Relaxed structures from a DFT study of V on Si's site at the Si core of the 90° Shockley partial in SiC (F-43m)

They can include metastable forms and reference structures, such as a clean host or a free molecule. Learned potentials proposed many of the starting structures, and made any amorphous part.

The defect in the dipole's cell (C288Si287V, charge +1), relaxed in r2SCAN:
576
Lattice="15.0888 -15.1411 0.0158 16.9147 15.1411 -0.0209 0 0 12.3218" pbc="T T T"
Si 17.451 -12.28 0.011
C 12.054 -10.415 0.01
Si 13.836 -9.779 0.009
C 8.444 -7.882 0.016
C 13.824 -7.883 0.006
Si 15.609 -7.254 0.006
C 15.646 -5.363 0.005
C 20.928 -5.382 0.006
Si 22.701 -4.787 0.022
Si 6.614 -4.709 0.01
Si 17.435 -4.733 0.003
C 22.754 -2.902 0.024
C 27.845 -2.918 0.007
C 6.495 -2.796 0.004
C 17.542 -2.844 0.001
Si 2.867 -2.192 0.011
Si 14.048 -2.197 0.002
C 2.611 -0.305 0.032
C 14.294 -0.313 0.003
Si 0.803 0.324 0.004
Si 6.005 0.403 0.018
C 16.279 2.212 -0.002
C 27.267 2.157 0.005
Si 18.082 2.844 -0.006
Si 29.042 2.829 -0.007
Si 12.825 2.899 0
C 18.154 4.735 0
C 23.549 4.683 0.028
C 12.866 4.762 0.005
Si 25.352 5.327 0.004
Si 14.63 5.378 0.002
Si 19.951 5.355 0.005
C 9.34 7.239 -0.003
C 14.636 7.254 0.006
C 19.969 7.257 0.002
Si 11.104 7.851 0.019
Si 16.4 7.888 0
Si 21.758 7.887 0.007
C 11.081 9.713 0.047
C 16.363 9.775 -0.004
C 21.737 9.798 -0.004
Si 12.827 10.354 0.005
Si 18.126 10.409 -0.007
C 18.029 12.299 -0.015
Si 14.469 12.907 -0.018
Si 10.915 0.5 0.13
Si 23.544 2.755 0.065
Si 24.524 -2.325 0.17
C 25.057 -0.501 0.606
Si 8.812 0.493 1.182
C 26.59 -0.494 1.316
C 13.05 -12.935 1.546
C 14.737 -10.405 1.549
C 20.027 -10.361 1.532
Si 16.504 -9.769 1.548
C 11.131 -7.888 1.547
C 16.491 -7.883 1.545
C 21.776 -7.883 1.538
Si 12.932 -7.256 1.548
Si 18.262 -7.249 1.544
C 12.968 -5.353 1.548
C 18.293 -5.368 1.543
C 7.554 -5.298 1.549
Si 20.069 -4.753 1.545
Si 9.373 -4.682 1.512
Si 14.777 -4.73 1.546
C 20.152 -2.869 1.54
C 14.884 -2.837 1.548
C 9.447 -2.743 1.473
Si 16.703 -2.203 1.54
Si 11.373 -2.149 1.534
C 22.173 -0.382 1.489
C 16.938 -0.317 1.526
Si 18.764 0.312 1.498
Si 30.17 0.312 1.511
C 3.255 2.233 1.534
C 13.647 2.22 1.541
C 18.961 2.2 1.528
C 8.442 2.309 1.464
Si 20.796 2.804 1.533
Si 4.972 2.916 1.522
Si 10.2 2.944 1.525
Si 15.428 2.851 1.54
C 15.495 4.737 1.542
C 20.847 4.71 1.543
C 26.244 4.666 1.539
C 10.216 4.79 1.538
Si 6.695 5.404 1.508
Si 11.989 5.379 1.545
Si 17.276 5.369 1.541
C 17.291 7.26 1.541
C 22.668 7.254 1.549
Si 13.747 7.872 1.547
Si 19.071 7.892 1.54
C 13.713 9.748 1.548
C 19.043 9.789 1.535
Si 15.461 10.395 1.536
Si 20.82 10.432 1.537
C 15.369 12.28 1.524
Si 17.105 12.931 1.524
C 16.885 14.822 1.519
Si 14.81 -12.294 1.55
Si 11.131 -9.807 1.552
Si 23.547 -7.294 1.55
Si 7.545 -7.239 1.56
C 23.543 -5.447 1.559
Si 25.292 -4.839 1.625
C 3.819 -2.809 1.558
Si 21.926 -2.273 1.554
Si 26.965 -2.33 1.555
Si 5.591 -2.129 1.585
C 11.75 -0.297 1.587
C 5.331 -0.248 1.612
Si 13.504 0.332 1.557
Si 3.465 0.351 1.565
Si 26.268 2.725 1.552
Si 22.654 5.327 1.567
C 11.988 7.241 1.556
C 25.264 -2.996 1.715
C 24.384 2.107 1.656
Si 23.921 0.231 1.869
C 9.095 -0.279 2.904
Si 8.598 -2.101 3.031
C 29.277 -0.336 3.011
Si 21.342 0.268 3.019
Si 27.4 0.263 2.963
Si 7.573 2.949 3.018
C 7.579 4.8 3.041
C 15.712 -12.925 3.089
Si 17.458 -12.282 3.094
C 12.05 -10.422 3.089
C 17.393 -10.4 3.087
Si 13.833 -9.783 3.088
Si 19.146 -9.756 3.083
C 8.443 -7.884 3.097
C 13.824 -7.887 3.086
C 19.131 -7.886 3.083
Si 15.609 -7.256 3.085
Si 20.895 -7.273 3.08
Si 10.238 -7.239 3.085
C 15.647 -5.366 3.085
C 20.904 -5.417 3.085
C 10.261 -5.307 3.075
Si 22.671 -4.846 3.092
Si 12.087 -4.707 3.088
Si 17.434 -4.735 3.083
Si 6.65 -4.64 3.095
C 22.677 -3.02 3.089
C 27.848 -2.904 3.102
C 12.177 -2.807 3.102
C 17.538 -2.847 3.08
C 6.646 -2.664 3.09
Si 2.859 -2.195 3.093
Si 14.037 -2.19 3.093
Si 19.329 -2.223 3.077
C 2.62 -0.305 3.088
C 14.296 -0.308 3.11
C 19.548 -0.335 3.056
Si 0.816 0.325 3.071
Si 10.87 0.35 3.097
Si 16.108 0.325 3.085
C 11.014 2.236 3.06
C 16.286 2.212 3.078
C 21.659 2.157 3.096
C 27.242 2.163 3.065
C 5.818 2.355 3.068
Si 18.088 2.842 3.073
Si 29.03 2.818 3.061
Si 12.792 2.856 3.077
C 12.846 4.734 3.083
C 18.16 4.736 3.078
C 23.546 4.682 3.128
Si 25.352 5.325 3.087
Si 9.342 5.399 3.074
Si 14.619 5.363 3.082
Si 19.957 5.358 3.082
C 14.629 7.244 3.085
C 9.338 7.25 3.082
C 19.978 7.266 3.08
Si 11.107 7.846 3.102
Si 16.396 7.882 3.081
Si 21.771 7.904 3.085
C 11.091 9.698 3.129
C 16.36 9.77 3.076
C 21.763 9.832 3.075
Si 12.826 10.357 3.094
Si 18.122 10.406 3.074
C 18.023 12.296 3.064
Si 14.463 12.916 3.056
Si 6.01 0.509 3.218
Si 23.533 2.756 3.185
Si 24.358 -2.349 3.267
C 23.845 -0.514 3.731
Si 8.104 0.515 4.256
C 22.306 -0.503 4.404
C 26.733 -0.381 4.548
C 13.036 -12.939 4.622
Si 14.805 -12.3 4.628
C 14.733 -10.409 4.629
C 20.028 -10.362 4.631
Si 11.149 -9.784 4.63
Si 16.501 -9.773 4.628
C 11.141 -7.874 4.624
C 16.488 -7.887 4.626
C 21.778 -7.881 4.621
Si 12.937 -7.25 4.625
Si 18.259 -7.253 4.623
Si 23.547 -7.284 4.637
Si 7.543 -7.235 4.637
C 12.974 -5.353 4.623
C 18.288 -5.375 4.624
C 23.545 -5.43 4.645
C 7.549 -5.3 4.632
Si 20.062 -4.767 4.623
Si 9.365 -4.668 4.625
Si 14.779 -4.73 4.624
C 20.138 -2.893 4.621
C 3.805 -2.831 4.623
C 14.89 -2.841 4.625
C 9.403 -2.738 4.622
Si 21.909 -2.329 4.611
Si 26.959 -2.273 4.632
Si 16.704 -2.204 4.621
Si 5.569 -2.143 4.631
C 16.94 -0.318 4.62
Si 3.413 0.339 4.646
Si 13.441 0.341 4.648
Si 18.744 0.315 4.603
Si 30.149 0.309 4.57
C 3.251 2.231 4.622
C 13.636 2.221 4.62
C 18.949 2.205 4.617
C 8.437 2.321 4.55
Si 15.425 2.848 4.617
Si 20.776 2.819 4.621
Si 26.338 2.805 4.637
Si 4.973 2.914 4.621
Si 10.194 2.903 4.599
C 15.493 4.735 4.621
C 20.84 4.721 4.627
C 26.279 4.711 4.622
C 10.215 4.766 4.609
Si 22.647 5.339 4.649
Si 6.697 5.402 4.594
Si 11.984 5.371 4.626
Si 17.275 5.365 4.619
C 11.987 7.235 4.638
C 17.289 7.256 4.62
C 22.664 7.26 4.63
Si 13.748 7.867 4.627
Si 19.069 7.886 4.62
C 13.716 9.741 4.627
C 19.037 9.781 4.613
Si 15.461 10.396 4.615
Si 20.812 10.421 4.614
C 15.368 12.285 4.602
Si 17.106 12.932 4.602
C 16.887 14.824 4.584
Si 25.301 -4.827 4.684
C 25.278 -2.976 4.74
Si 11.301 -2.154 4.653
C 5.16 -0.281 4.68
C 11.577 -0.271 4.695
C 24.557 2.141 4.741
Si 24.988 0.257 4.954
C 7.821 -0.285 5.96
Si 21.515 0.259 6.048
Si 8.315 -2.138 6.091
C 19.635 -0.338 6.102
C 29.36 -0.34 6.126
Si 27.566 0.262 6.081
C 21.69 2.158 6.138
C 5.872 2.257 6.144
Si 7.585 2.938 6.102
C 7.578 4.79 6.128
Si 9.344 5.388 6.148
C 18.028 12.299 6.145
Si 14.468 12.907 6.143
C 15.706 -12.926 6.17
Si 17.454 -12.282 6.172
C 12.053 -10.415 6.171
C 17.393 -10.396 6.168
Si 13.835 -9.779 6.17
Si 19.146 -9.741 6.163
C 8.443 -7.88 6.177
C 13.824 -7.883 6.168
C 19.137 -7.869 6.164
Si 15.609 -7.254 6.167
Si 20.907 -7.254 6.162
Si 10.241 -7.243 6.165
C 15.647 -5.363 6.166
C 20.928 -5.382 6.167
C 10.273 -5.328 6.151
Si 22.701 -4.787 6.183
Si 6.598 -4.696 6.171
Si 12.093 -4.717 6.162
Si 17.435 -4.733 6.164
C 22.754 -2.902 6.185
C 27.845 -2.918 6.168
C 6.522 -2.803 6.165
C 12.197 -2.824 6.161
C 17.542 -2.844 6.161
Si 2.869 -2.195 6.171
Si 14.039 -2.197 6.163
Si 19.341 -2.221 6.153
C 2.613 -0.308 6.192
C 14.295 -0.314 6.164
Si 0.805 0.323 6.164
Si 16.096 0.324 6.152
Si 6.045 0.365 6.176
C 16.278 2.212 6.159
C 27.267 2.157 6.166
C 11.071 2.345 6.153
Si 18.081 2.843 6.155
Si 23.544 2.755 6.226
Si 29.042 2.829 6.154
Si 12.826 2.9 6.16
C 18.154 4.734 6.161
C 23.549 4.683 6.189
C 12.867 4.764 6.166
Si 25.351 5.33 6.165
Si 14.63 5.378 6.163
Si 19.95 5.354 6.165
C 9.34 7.241 6.158
C 14.636 7.255 6.167
C 19.967 7.254 6.163
Si 11.105 7.851 6.18
Si 16.4 7.887 6.16
Si 21.755 7.887 6.167
C 11.082 9.713 6.208
C 16.363 9.774 6.157
C 21.73 9.79 6.157
Si 12.827 10.354 6.166
Si 18.125 10.409 6.153
Si 24.524 -2.325 6.331
Si 10.918 0.501 6.297
C 25.057 -0.501 6.767
Si 8.814 0.509 7.316
C 26.59 -0.494 7.477
C 9.41 -2.734 7.607
C 22.173 -0.382 7.65
C 8.448 2.318 7.625
C 13.051 -12.935 7.707
Si 14.811 -12.295 7.71
C 14.737 -10.405 7.709
C 20.03 -10.367 7.692
Si 11.131 -9.806 7.712
Si 16.504 -9.77 7.708
C 11.131 -7.887 7.707
C 16.491 -7.884 7.706
C 21.776 -7.883 7.699
Si 12.931 -7.255 7.708
Si 23.547 -7.294 7.711
Si 7.544 -7.233 7.719
Si 18.262 -7.249 7.704
C 12.968 -5.353 7.708
C 18.293 -5.368 7.704
C 23.543 -5.447 7.72
C 7.55 -5.296 7.708
Si 20.069 -4.753 7.706
Si 9.367 -4.664 7.667
Si 14.776 -4.73 7.707
C 20.152 -2.87 7.701
C 3.821 -2.812 7.715
C 14.884 -2.837 7.707
Si 21.927 -2.273 7.714
Si 26.965 -2.33 7.716
Si 11.344 -2.151 7.686
Si 16.703 -2.203 7.699
Si 5.602 -2.145 7.722
C 11.755 -0.3 7.749
C 16.938 -0.317 7.687
Si 3.471 0.347 7.722
Si 13.503 0.33 7.719
Si 18.764 0.312 7.659
Si 30.17 0.312 7.672
C 3.258 2.231 7.694
C 13.647 2.219 7.702
C 18.961 2.2 7.689
Si 26.268 2.725 7.713
Si 20.796 2.804 7.694
Si 4.978 2.907 7.674
Si 10.201 2.949 7.684
Si 15.427 2.851 7.701
C 15.495 4.737 7.703
C 20.847 4.71 7.704
C 26.244 4.666 7.699
C 10.219 4.795 7.699
Si 22.654 5.327 7.728
Si 6.696 5.403 7.668
Si 11.99 5.381 7.705
Si 17.275 5.368 7.701
C 11.989 7.242 7.717
C 17.291 7.259 7.702
C 22.667 7.253 7.71
Si 13.748 7.873 7.708
Si 19.07 7.89 7.701
C 13.714 9.749 7.71
C 19.04 9.788 7.697
Si 15.462 10.395 7.697
Si 20.818 10.43 7.695
C 15.369 12.28 7.684
Si 17.105 12.931 7.683
C 16.885 14.822 7.679
Si 25.292 -4.839 7.786
C 5.332 -0.257 7.771
C 24.384 2.107 7.817
C 25.264 -2.996 7.876
Si 23.921 0.231 8.03
C 9.089 -0.277 9.048
Si 27.4 0.263 9.124
C 15.712 -12.925 9.249
C 12.05 -10.422 9.249
C 17.393 -10.401 9.247
Si 13.833 -9.783 9.248
Si 19.146 -9.756 9.24
C 13.824 -7.887 9.247
C 19.131 -7.886 9.243
Si 15.609 -7.256 9.246
Si 20.895 -7.273 9.241
Si 10.238 -7.238 9.244
C 15.647 -5.366 9.245
C 20.905 -5.417 9.246
C 10.26 -5.304 9.229
Si 12.087 -4.707 9.247
Si 17.434 -4.734 9.244
C 17.538 -2.847 9.241
Si 2.859 -2.196 9.244
Si 14.038 -2.19 9.249
Si 19.329 -2.223 9.238
Si 8.591 -2.096 9.167
C 2.62 -0.306 9.247
C 19.548 -0.335 9.217
C 29.277 -0.336 9.172
Si 0.816 0.325 9.231
Si 16.109 0.325 9.246
Si 21.342 0.268 9.179
Si 10.868 0.351 9.248
C 11.014 2.236 9.22
C 16.286 2.213 9.239
C 27.242 2.163 9.225
C 5.822 2.352 9.229
Si 18.089 2.842 9.234
Si 29.03 2.818 9.221
Si 12.792 2.856 9.236
Si 7.577 2.95 9.171
C 12.846 4.734 9.244
C 18.16 4.736 9.239
C 7.58 4.8 9.205
Si 25.352 5.324 9.247
Si 9.343 5.4 9.234
Si 14.619 5.363 9.243
Si 19.957 5.358 9.243
C 14.629 7.244 9.246
C 9.338 7.251 9.244
C 19.977 7.266 9.241
Si 16.396 7.882 9.242
Si 21.771 7.904 9.245
C 16.36 9.77 9.238
C 21.763 9.831 9.236
Si 18.122 10.406 9.234
C 18.023 12.296 9.225
Si 14.463 12.916 9.217
Si 17.458 -12.283 9.251
C 8.443 -7.885 9.256
Si 22.671 -4.846 9.253
Si 6.649 -4.64 9.251
C 22.677 -3.02 9.25
C 27.848 -2.904 9.263
C 12.176 -2.807 9.252
C 6.643 -2.664 9.25
C 14.299 -0.307 9.271
C 21.659 2.157 9.257
Si 23.533 2.756 9.346
C 23.546 4.682 9.289
Si 11.108 7.847 9.263
C 11.091 9.698 9.29
Si 12.826 10.357 9.255
Si 24.358 -2.349 9.428
Si 5.993 0.505 9.366
C 23.845 -0.514 9.892
Si 8.096 0.517 10.382
C 22.306 -0.503 10.565
C 26.733 -0.381 10.709
Si 30.149 0.309 10.731
C 8.438 2.313 10.713
C 16.887 14.825 10.745
C 13.036 -12.939 10.783
Si 14.804 -12.3 10.788
C 14.733 -10.409 10.789
C 20.027 -10.359 10.789
Si 11.149 -9.784 10.79
Si 16.501 -9.772 10.788
C 11.141 -7.874 10.784
C 16.488 -7.887 10.787
C 21.778 -7.881 10.782
Si 12.937 -7.251 10.786
Si 18.259 -7.253 10.783
Si 23.547 -7.284 10.799
Si 7.544 -7.241 10.796
C 12.974 -5.353 10.782
C 18.288 -5.375 10.785
C 23.545 -5.43 10.806
C 7.552 -5.303 10.791
Si 20.062 -4.767 10.784
Si 25.301 -4.827 10.845
Si 9.366 -4.687 10.784
Si 14.78 -4.73 10.784
C 20.137 -2.893 10.782
C 3.801 -2.828 10.782
C 14.891 -2.841 10.784
C 9.432 -2.741 10.753
Si 21.909 -2.329 10.772
Si 26.959 -2.273 10.793
Si 16.705 -2.203 10.781
Si 5.557 -2.131 10.771
Si 11.333 -2.149 10.806
C 5.157 -0.275 10.84
C 16.941 -0.318 10.782
Si 3.403 0.342 10.806
Si 13.446 0.344 10.807
Si 18.745 0.316 10.764
C 3.249 2.232 10.782
C 13.636 2.222 10.781
C 18.95 2.205 10.778
Si 15.426 2.849 10.778
Si 20.776 2.819 10.782
Si 26.338 2.805 10.798
Si 4.969 2.92 10.777
Si 10.197 2.902 10.758
C 15.493 4.735 10.782
C 20.84 4.721 10.788
C 26.279 4.711 10.782
C 10.214 4.764 10.77
Si 22.647 5.338 10.81
Si 6.697 5.402 10.755
Si 11.984 5.37 10.787
Si 17.276 5.366 10.78
C 11.986 7.234 10.799
C 17.29 7.256 10.781
C 22.665 7.26 10.791
Si 13.747 7.866 10.788
Si 19.07 7.887 10.78
C 13.716 9.74 10.789
C 19.039 9.782 10.775
Si 15.461 10.396 10.776
Si 20.814 10.423 10.773
C 15.368 12.286 10.763
Si 17.106 12.932 10.762
C 25.278 -2.976 10.901
C 11.577 -0.269 10.852
C 24.557 2.141 10.902
Si 24.988 0.257 11.115
C 7.775 -0.267 12.118
Si 21.515 0.259 12.209
Si 27.566 0.262 12.242
C 15.705 -12.925 12.331
C 17.393 -10.395 12.329
Si 19.144 -9.738 12.324
C 19.136 -7.868 12.324
Si 20.906 -7.253 12.323
Si 10.244 -7.249 12.325
C 10.276 -5.33 12.312
Si 12.098 -4.719 12.323
C 12.205 -2.825 12.322
Si 19.341 -2.221 12.314
V 8.326 -2.106 12.253
C 19.636 -0.338 12.263
C 29.36 -0.34 12.287
Si 16.098 0.325 12.313
C 21.691 2.158 12.299
C 5.86 2.274 12.306
C 11.069 2.341 12.315
Si 7.583 2.935 12.263
C 7.577 4.787 12.289
Si 9.343 5.387 12.309
